Simulation summary

compound & space group & functional & result \\
\hline
rhombohedral SrBaPBr & #160 & r2SCAN+rVV10 shifted to the HSE06 gap & ordinary index n$_{o}$ at 589 nm (E ⊥ c) 2.77; refractive index n in the crystallographic c direction at λ = 589 nm 2.56 \\
SrSmInBr6 & P-31c & r2SCAN+rVV10 shifted to the HSE06 gap & ordinary index n$_{o}$ at 589 nm (E ⊥ c) 1.97; refractive index n in the crystallographic c direction at λ = 589 nm 1.95 \\
orthorhombic Ru$_{2}$CoBa$_{3}$O$_{9}$ & #63 & r2SCAN+U shifted to the HSE06 gap & a-axis refractive index at 589 nm 2.71; index of refraction for b-polarized light (589 nm) 2.60; refractive index n in the crystallographic c direction at λ = 589 nm 2.95 \\
monoclinic PtPb$_{2}$Br$_{8}$ & #12 & r2SCAN+rVV10 shifted to the HSE06 gap & refractive index at 589 nm in a direction 19° from the a axis 2.48; index of refraction for b-polarized light (589 nm) 2.55; principal refractive index at 589 nm (axis inclined 22° to c) 2.70 \\
AgPuBr5 & C2/c & r2SCAN+rVV10 shifted to the HSE06 gap & principal refractive index at 589 nm (axis inclined 7° to c) 2.17; index of refraction for b-polarized light (589 nm) 2.17; refractive index at 589 nm nearly normal to the bc plane 2.34 \\
Mg2(OH)3Cl & Pnma & r2SCAN shifted to the HSE06 gap & a-axis refractive index at 589 nm 1.59; index of refraction for b-polarized light (589 nm) 1.58; refractive index n in the crystallographic c direction at λ = 589 nm 1.59 \\
Sr2GaSiP & P21/m & r2SCAN+rVV10 shifted to the HSE06 gap & index of refraction for b-polarized light (589 nm) 3.20; index of refraction at 589 nm almost perpendicular to the ab-plane 3.12; refractive index at 589 nm in a direction 6° from the a axis 3.87 \\
monoclinic CoCuAg$_{2}$F$_{6}$ & #14 & r2SCAN+U shifted to the HSE06 gap & index of refraction for b-polarized light (589 nm) 1.68; refractive index at 589 nm in a direction 17° from the a axis 1.68; principal refractive index at 589 nm (axis inclined 19° to c) 1.73 \\
trigonal Zn$_{2}$NaRb$_{3}$F$_{8}$ & #164 & r2SCAN shifted to the HSE06 gap & ordinary index n$_{o}$ at 589 nm (E ⊥ c) 1.42; refractive index n in the crystallographic c direction at λ = 589 nm 1.43 \\
triclinic Zr$_{2}$ON$_{2}$ & #1 & r2SCAN shifted to the HSE06 gap & principal refractive index at 589 nm (axis inclined 43° to c) 2.67; refractive index n at 36° from [010] (λ = 589 nm) 2.70; refractive index at 589 nm in a direction 46° from the a axis 2.72 \\
trigonal LuRb$_{3}$Sb$_{2}$O$_{6}$ & #164 & r2SCAN shifted to the HSE06 gap & ordinary index n$_{o}$ at 589 nm (E ⊥ c) 1.95; refractive index n in the crystallographic c direction at λ = 589 nm 1.86 \\
monoclinic PbLiKF$_{4}$ & #11 & r2SCAN shifted to the HSE06 gap & index of refraction for b-polarized light (589 nm) 1.60; refractive index n for 589 nm light polarised normal to (001) 1.62; a-axis refractive index at 589 nm 1.63 \\
monoclinic PuSr$_{3}$Na$_{2}$O$_{6}$ & #12 & r2SCAN shifted to the HSE06 gap & refractive index n at 3° from [010] (λ = 589 nm) 1.82; refractive index at 589 nm in a direction 4° from the a axis 1.83; index of refraction at 589 nm almost perpendicular to the ab-plane 1.88 \\
monoclinic CrLi$_{2}$NaCl$_{6}$ & #15 & r2SCAN+U shifted to the HSE06 gap & refractive index at 589 nm in a direction 16° from the a axis 1.76; index of refraction for b-polarized light (589 nm) 1.77; principal refractive index at 589 nm (axis inclined 24° to c) 1.78 \\
C16H14Cu2I2N4S2 & P21/c & r2SCAN+rVV10 shifted to the HSE06 gap & refractive index at 589 nm in a direction 37° from the a axis 1.97; index of refraction for b-polarized light (589 nm) 2.10; principal refractive index at 589 nm (axis inclined 33° to c) 2.17 \\
Ba2Sr4N3I3 & P-3m1 & r2SCAN+rVV10 shifted to the HSE06 gap & ordinary index n$_{o}$ at 589 nm (E ⊥ c) 2.38; refractive index n in the crystallographic c direction at λ = 589 nm 2.44 \\
monoclinic VGd$_{4}$O$_{4}$Se$_{4}$ & #12 & r2SCAN shifted to the HSE06 gap & index of refraction at 589 nm almost perpendicular to the ab-plane 2.55; refractive index at 589 nm in a direction 6° from the a axis 2.80; index of refraction for b-polarized light (589 nm) 3.10 \\
CsRe(H3PO4)(HPO4)2 & P-1 & r2SCAN shifted to the HSE06 gap & refractive index n at 26° from [010] (λ = 589 nm) 1.61; refractive index at 589 nm in a direction 20° from the a axis 1.63; principal refractive index at 589 nm (axis inclined 27° to c) 1.83 \\
orthorhombic AuKSe & #63 & r2SCAN+rVV10 shifted to the HSE06 gap & a-axis refractive index at 589 nm 2.13; index of refraction for b-polarized light (589 nm) 2.51; refractive index n in the crystallographic c direction at λ = 589 nm 2.61 \\
orthorhombic MnLi$_{5}$Cl$_{8}$ & #65 & r2SCAN+U shifted to the HSE06 gap & a-axis refractive index at 589 nm 1.93; index of refraction for b-polarized light (589 nm) 1.74; refractive index n in the crystallographic c direction at λ = 589 nm 1.97 \\
Ruddlesden-Popper Sr2TiO4 & I4/mmm & r2SCAN shifted to the HSE06 gap & ordinary index n$_{o}$ at 589 nm (E ⊥ c) 2.10; refractive index n in the crystallographic c direction at λ = 589 nm 2.13 \\
orthorhombic ordered Mg$_{0.5}$Cd$_{0.5}$Te & #31 & r2SCAN+rVV10 shifted to the HSE06 gap & a-axis refractive index at 589 nm 2.69; index of refraction for b-polarized light (589 nm) 2.67; refractive index n in the crystallographic c direction at λ = 589 nm 2.68 \\
TiBrCl2 & Amm2 & r2SCAN+U+rVV10 shifted to the HSE06 gap & a-axis refractive index at 589 nm 2.22; index of refraction for b-polarized light (589 nm) 2.02; refractive index n in the crystallographic c direction at λ = 589 nm 1.97 \\
monoclinic NpRb$_{2}$Cl$_{4}$F$_{2}$ & #12 & r2SCAN+rVV10 shifted to the HSE06 gap & principal refractive index at 589 nm (axis inclined 48° to c) 1.61; refractive index at 589 nm in a direction 38° from the a axis 1.68; index of refraction for b-polarized light (589 nm) 1.70 \\